{"compound": "NaO2", "system": "thin film exposing the (010) face, approximately 8 Å thick, with S on the outermost O sites", "method": "DFT-r2SCAN", "remark": "doubtful", "density of states within about 0.2 eV of the Fermi level [states/eV per atom]": 0.547}
{"compound": "rhombohedral InGa2AlO6", "space_group": "R3, rhombohedral", "system": "Pb_In center, 1 out of 4", "method": "mBJ", "net spin moment of the cell [μB]": 1, "largest spin moment on one atom [μB]": 0.292}
{"compound": "(11-20) trigonal Al3P2As surface", "space_group": "P3m1, trigonal", "system": "9.9 Å thick", "method": "DFT-HSE06", "ionization potential [eV]": 6.04}
{"compound": "(10-10) NiAs-type IrSn surface", "system": "6.9 Å thick", "method": "DFT-r2SCAN", "work function [eV]": 4.46}
{"compound": "TiSnS2Se2", "space_group": "P3m1", "method": "PBE+D3(BJ)", "elastic constant C33 [GPa]": 39.61, "elastic constant C44 [GPa]": 9.98}
{"compound": "AgAl", "space_group": "R-3m", "system": "(11-20) surface, 5.8 Å film", "method": "PET-MAD-S 1.6 (machine-learned potential)", "surface energy [J/m2]": 1.03}
{"compound": "tetragonal SnPbO2", "space_group": "P4/nmm, tetragonal", "system": "nanosheet, layer number N = 1", "method": "HSE06@PBE", "remark": "doubtful", "ionization potential [eV]": 5.00}
{"compound": "(001) orthorhombic Co3Cu2 surface", "space_group": "Immm, orthorhombic", "system": "19.0 Å thick", "method": "DFT-r2SCAN", "remark": "doubtful: it includes the strain energy of another functional's geometry", "surface energy [J/m2]": 1.92}
{"compound": "(11-20) hexagonal Ni2AsBi surface", "space_group": "P-6m2, hexagonal", "system": "3.8 Å thick", "method": "DFT-PBEsol", "density of states within about 0.2 eV of the Fermi level [states/eV per atom]": 0.582}
{"compound": "GaAl2As2Sb", "space_group": "Cm", "system": "(010) surface, 8.4 Å film", "method": "DFT-PBE", "ionization potential [eV]": 5.08}
{"compound": "2H-WTe2", "space_group": "P63/mmc, hexagonal", "system": "nanosheet, layer number N = 1", "method": "rVV10", "electron affinity [eV]": 3.81}
{"compound": "monoclinic Mg5ZnO6", "space_group": "C2/m, monoclinic", "system": "N_O center (next to 4 Mg and 2 Zn), 1 out of 12", "method": "PBE0", "calculated widest gap near the Fermi level [eV]": 3.102, "calculated gap between filled and empty levels [eV]": 0.000, "net spin moment of the cell [μB]": 1, "largest spin moment on one atom [μB]": 0.491}
{"compound": "(110) NaCl-type LuS surface", "system": "7.5 Å thick", "method": "PET-OMAD-S (machine-learned potential)", "surface energy [J/m2]": 0.75}
{"compound": "monoclinic Ge3SeS5", "space_group": "C2, monoclinic", "method": "DFT-PBE", "remark": "doubtful", "hole mass (harmonic mean over directions) [m_e]": 2.321}
{"compound": "monoclinic ZrSe3", "space_group": "P21/m, monoclinic", "system": "neutral V_Se center (site 2 of 3), supercell size: 32 atoms, chemical potential limit: Zr-rich", "method": "SevenNet-0 (machine-learned potential)", "remark": "doubtful: it includes the strain energy of another functional's geometry", "formation energy [eV]": -1.05}
{"compound": "orthorhombic MoReS2Te2", "space_group": "Imm2, orthorhombic", "method": "DFT-PBE", "density of states within about 0.4 eV of the Fermi level [states/eV per atom]": 0.397}
{"compound": "PdPt2SeS5", "system": "nanosheet", "method": "DFT-PBE", "remark": "doubtful", "electron affinity [eV]": 4.85}
{"compound": "(110) L10 AuCu surface", "space_group": "P4/mmm, tetragonal", "system": "6.0 Å thick", "method": "WC", "remark": "doubtful: it includes the strain energy of another functional's geometry", "surface energy [J/m2]": 1.41}
{"compound": "rhombohedral YOF", "space_group": "R-3m", "system": "(0001) surface, 6.3 Å film", "method": "HSE06@PBE", "electron affinity [eV]": 1.36}
{"compound": "(11-20) trigonal ordered Ga0.5Al0.5N surface", "space_group": "P3m1, trigonal", "system": "7.9 Å thick", "method": "DFT (LDA)", "remark": "doubtful: it includes the strain energy of another functional's geometry", "surface energy [J/m2]": 2.30}
{"compound": "rhombohedral ordered Sc0.5Al0.5N", "space_group": "R-3m, rhombohedral", "system": "neutral H_i center, 28 atoms per supercell", "method": "DFT-PBEsol", "largest shift of a host atom [Å]": 0.131}
{"compound": "Ta", "system": "(111) film, about 13 Å thick, with Au for the outermost Ta", "method": "DFT (LDA)", "density of states within about 0.2 eV of the Fermi level [states/eV per atom]": 1.151}
{"compound": "(001) tetragonal TiAl2 surface", "space_group": "I41/amd, tetragonal", "system": "6.0 Å thick", "method": "DFT-PBE", "work function [eV]": 3.99}
{"compound": "zinc-blende Si0.5Ge0.5", "method": "PBE0@PBE", "calculated band gap [eV]": 1.75, "lab value": "Si0.5Ge0.5 (alloy, amorphous): optical gap = 1.45 eV (film, hydrogenated a-Si,Ge:H, about 50 at.% Ge, glow discharge, Tauc plot)"}
{"compound": "Hf4TiC5", "space_group": "R-3m", "system": "B substituting for C (site 3 of 3), 20% B", "method": "DFT-PBEsol", "density of states within about 0.4 eV of the Fermi level [states/eV per atom]": 0.184}
{"compound": "monoclinic MgCo3O4", "space_group": "C2/m, monoclinic", "method": "PET-OMat-S (machine-learned potential)", "remark": "not the ground state", "shear modulus (Hill average) [GPa]": 82.39, "Young's modulus (Hill average) [GPa]": 209.5}
{"compound": "(110) low-cristobalite GaPO4 surface", "system": "5.0 Å thick", "method": "DFT-PBEsol", "ionization potential [eV]": 8.36}
{"compound": "Ge2SiC", "space_group": "P3m1", "system": "(11-20) surface, 7.0 Å film", "method": "DFT-PBEsol", "calculated band gap [eV]": 0.24}
{"compound": "(001) C49 TiSi2 surface", "system": "7.2 Å thick", "method": "DFT-PBE", "surface energy [J/m2]": 1.60}
{"compound": "hexagonal ZrMoN2", "space_group": "P-6m2, hexagonal", "system": "neutral V_Zr center, 32 atoms per supercell", "method": "DFT-PBE", "mean outward shift of the defect site's first shell of neighbours [Å]": -0.041, "largest shift of a host atom [Å]": 0.163}
{"compound": "rhombohedral B2O3", "space_group": "R-3c, rhombohedral", "system": "nanosheet, layer number N = 1", "method": "r2SCAN+rVV10", "electron effective mass [m_e]": 0.66}
{"compound": "monoclinic PbGeO2", "space_group": "Pc, monoclinic", "method": "rev-vdW-DF2", "formation energy [eV/atom]": -1.34}